monoclinic InB3As4 (Cm, #8) was studied in HSE06, where its calculated bandgap energy equals 0.3 eV.
Within HSE06, rhombohedral Li2PbGeCl6 (R3, #146) (remark: without LO-TO splitting) is found to have an ω_max(Γ) of 304 cm-1.